monoclinic HfO2 (P21/c), interstitial N, charge +2, spin 1/2, about C1 symmetry, nucleus: Hf with 7 O at 2.02 to 2.24 Å and 1 N at 2.59 Å, 2.59 Å from the atom with the most spin; HSE06; Voronoi spin population of the atom: 0.001 electrons; d-orbital spin population in the atom's PAW sphere: -0.001 electrons